Calculated properties

* Ru2Co4NiPt intermetallic in P2/m, No. 10: DFT-LDA net magnetic moment μ 0.76 Bohr magnetons per atom
* Mg6As3P in R-3m: DFT (PBEsol) cell volume per atom 22.9 Å³/atom
* InKP2S7 in C2, No. 5, -1.5% (010) biaxial strain: HSE06@PBE computed band gap 3.16 eV
* AlAsGaSb in P3m1, No. 156: LAK formation energy -0.32 eV atom⁻¹